1. a-Ga-Zn-O (cation ratio Ga:Zn = 1:2), O atom (bonded to 1 Ga and 2 Zn; 3.18 Å from the defect) at interstitial H (charge +1; as a hydroxyl; nearest metals Zn at 2.3 Å, Zn at 2.5 Å, Ga at 2.6 Å, Zn at 2.8 Å and Zn at 2.9 Å): r2SCAN meta-GGA (remark: such values missed their lab check; a learned potential made the glass) ¹⁷O NMR quadrupolar coupling parameter C_Q 4.86 MHz, EFG tensor asymmetry 0.40
2. amorphous indium gallium zinc oxide with an atomic ratio of In:Ga:Zn = 1:1:2, O atom (bonded to 4 Zn; 3.11 Å from the defect) at an O vacancy (charge +2; the missing O was bonded to 1 Ga and 3 Zn; nearest metals Zn at 1.7 Å, Zn at 2.4 Å, Ga at 2.4 Å, Zn at 3.0 Å and Ga at 3.3 Å): LAK on r2SCAN geometries (remark: such values missed their lab check; a learned potential made the glass; includes a lasting rearrangement of the glass; the sign means little, as η is near 1) ¹⁷O NMR quadrupolar coupling parameter C_Q -1.02 MHz
3. amorphous In-Ga-Zn oxide (In:Ga:Zn = 3:2:1), O atom (of a hydroxyl; neighbours Ga at 1.89 Å (which has 4 O), In at 2.22 Å (6 O); H at 0.970 Å; 0.97 Å from the defect) at an O vacancy holding two H (charge +2; as one H on metal and a hydroxyl; the missing O was bonded to 1 In, 1 Ga and 1 Zn; nearest metals Zn at 1.9 Å, Ga at 1.9 Å, In at 2.3 Å, Ga at 3.3 Å and In at 3.7 Å): r2SCAN meta-GGA (remark: such values missed their lab check; a learned potential made the glass; the sign means little, as η is near 1) ¹⁷O NMR quadrupolar coupling parameter C_Q 6.68 MHz, EFG tensor asymmetry 0.82
4. amorphous indium gallium zinc oxide with an atomic ratio of In:Ga:Zn = 1:4:1, O atom (bonded to 1 In and 2 Ga; 1.72 Å from the defect) at interstitial H (charge +1; as a hydroxyl; nearest metals Ga at 2.3 Å, Zn at 2.3 Å, Ga at 2.4 Å, Ga at 2.5 Å and In at 2.8 Å): HSE06 on r2SCAN geometries (remark: such values missed their lab check; a learned potential made the glass) ¹⁷O NMR quadrupolar coupling parameter C_Q 5.00 MHz
5. amorphous indium gallium zinc oxide with an atomic ratio of In:Ga:Zn = 2:3:1, O atom (bonded to 2 In, 1 Ga and 1 Zn; 3.55 Å from the defect) at an O vacancy (charge +2; the missing O was bonded to 2 In, 1 Ga and 1 Zn; nearest metals In at 2.0 Å, Zn at 2.0 Å, In at 2.4 Å, Ga at 2.6 Å and Ga at 3.6 Å): HSE06 on r2SCAN geometries (remark: such values missed their lab check; a learned potential made the glass) ¹⁷O NMR quadrupolar coupling parameter C_Q 3.27 MHz
6. amorphous In-Ga-Zn oxide (In:Ga:Zn = 5:1:6), O atom (bonded to 5 In; to 3 In without the defect; 2.55 Å from the defect) at an O vacancy with one H 2.4 Å away (charge -1; as H on metal; the missing O was bonded to 1 In and 2 Zn; the metals nearest to the vacant site are Zn at 1.5 Å, Zn at 1.6 Å, In at 2.4 Å, Zn at 2.8 Å and Zn at 2.9 Å): LAK on r2SCAN geometries (remark: such values missed their lab check; a learned potential made the glass; it may ionize in a larger cell; metals trap two of the electrons, and in HSE06 such forms are almost never as stable as charge +1) ¹⁷O NMR quadrupolar coupling parameter C_Q 1.45 MHz
7. amorphous In-Ga-Zn oxide (In:Ga:Zn = 2:1:2), O atom (bonded to 1 In and 3 Zn; 2.53 Å from the defect) at interstitial H (charge -1; as a hydroxyl; nearest metals Zn at 2.4 Å, In at 2.5 Å, Zn at 2.7 Å, In at 2.9 Å and In at 3.0 Å): r2SCAN meta-GGA (remark: such values missed their lab check; a learned potential made the glass; it may ionize in a larger cell; metals trap two of the electrons, and in HSE06 such forms are almost never as stable as charge +1) ¹⁷O NMR quadrupolar coupling parameter C_Q -3.16 MHz, EFG tensor asymmetry 0.71
8. amorphous indium gallium zinc oxide with an atomic ratio of In:Ga:Zn = 1:1:4, O atom (bonded to 1 Ga and 2 Zn; 2.82 Å from the defect) at interstitial H (charge +1; as a hydroxyl; nearest metals Zn at 2.4 Å, Zn at 2.4 Å, Zn at 2.4 Å, Zn at 2.6 Å and In at 2.7 Å): r2SCAN meta-GGA (remark: such values missed their lab check; a learned potential made the glass; includes a lasting rearrangement of the glass) ¹⁷O NMR quadrupolar coupling parameter C_Q 4.83 MHz, EFG tensor asymmetry 0.50
9. a-In-Ga-O (cation ratio In:Ga = 2:1), O atom (bonded to 3 In; 3.03 Å from the defect) at an O vacancy holding one H (charge +1; as H on metal; the missing O was bonded to 4 In; nearest metals In at 2.0 Å, In at 2.2 Å, In at 2.3 Å, In at 2.6 Å and In at 3.6 Å): r2SCAN meta-GGA (remark: such values missed their lab check; a learned potential made the glass) ¹⁷O NMR quadrupolar coupling parameter C_Q 5.43 MHz, EFG tensor asymmetry 0.53
10. a-In-Zn-O (cation ratio In:Zn = 1:1), O atom (bonded to 3 In and 1 Zn; 3.33 Å from the defect) at interstitial H (charge -1; as a hydroxyl; nearest metals In at 2.5 Å, In at 2.7 Å, In at 2.8 Å, In at 2.8 Å and In at 3.1 Å): HSE06 on r2SCAN geometries (remark: such values missed their lab check; a learned potential made the glass; it may ionize in a larger cell; metals trap two of the electrons, and in HSE06 such forms are almost never as stable as charge +1) ¹⁷O NMR quadrupolar coupling parameter C_Q -2.98 MHz
11. a-Ga-Zn-O (cation ratio Ga:Zn = 5:1), O atom (neighbours Ga at 1.85 Å (which has 5 O), Ga at 1.87 Å (4 O), Ga at 2.02 Å (5 O); 1.45 Å from the defect) at an O vacancy (charge +2; the missing O was bonded to 3 Ga; nearest metals Ga at 1.8 Å, Ga at 2.0 Å, Ga at 2.4 Å, Ga at 3.2 Å and Ga at 3.2 Å): HSE06 on r2SCAN geometries (remark: such values missed their lab check; a learned potential made the glass) ¹⁷O NMR quadrupolar coupling parameter C_Q 6.06 MHz, EFG tensor asymmetry 0.15
12. a-In-Ga-O (cation ratio In:Ga = 3:1), O atom (bonded to 3 In and 1 Ga; 3.62 Å from the defect) at interstitial H (charge -1; as H on metal; nearest metals In at 1.7 Å, In at 2.1 Å, In at 2.9 Å, Ga at 3.0 Å and In at 3.6 Å): LAK on r2SCAN geometries (remark: such values missed their lab check; a learned potential made the glass; usually not the lowest form at this charge; includes a lasting rearrangement of the glass) ¹⁷O NMR quadrupolar coupling parameter C_Q 2.48 MHz